DFT results

Compound	Symmetry	Theory	Shear modulus [GPa]	Young's modulus [GPa]
LiMgGa2	I4/mmm	r2SCAN+rVV10	33	82
o-SiP2	Pbam	r2SCAN+rVV10	19	45
DyGa3	R-3m	r2SCAN	50	123
Gd3AsS2	P-3m1	r2SCAN	56	138